First-principles data

| Formula | Space group | Case | Method | Remark | Surface energy σ [J m-2] |
|---|---|---|---|---|---|
| (10-10) hexagonal Pb3Zr5 surface | P63/mcm, no. 193 | - | DFT (r2SCAN) | - | 1.4 |
| (001) monoclinic Mo2Fe2MgO8Cl2 surface | C2/m, no. 12 | - | DFT (r2SCAN) | - | 0.4 |
| (310) orthorhombic Li2SiSe3 surface | Cmc21, no. 36 | - | DFT (r2SCAN) | - | 0.4 |
| (10-1) monoclinic Al3Cu7Th2 surface | P2/m, no. 10 | - | DFT (r2SCAN) | - | 1.6 |
| (101) monoclinic Mn5Ni3Li4O16 surface | P2/m, no. 10 | - | DFT (r2SCAN) | - | 1.3 |
| (10-11) trigonal MnSb2O6 surface | P321, no. 150 | - | r²SCAN+U | may be polar | 1.3 |
| (110) Al5La3O12 garnet surface | - | - | DFT (r2SCAN) | - | 1.3 |
| (010) orthorhombic Be2CdSe3 surface | Fdd2, no. 43 | - | r²SCAN+rVV10 | - | 0.6 |
| SrPtGe | P213 | (110) surface | r²SCAN+rVV10 | - | 1.1 |
| (10-10) hexagonal Ti4AlN3 surface | P63/mmc, no. 194 | - | DFT (r2SCAN) | - | 1.9 |
| (001) monoclinic Sr4LaO10B3 surface | Cm, no. 8 | - | DFT (r2SCAN) | - | 0.9 |
| (21-31) rhombohedral SnAlMo3Nb3 surface | R3, no. 146 | - | r²SCAN+rVV10 | - | 2.8 |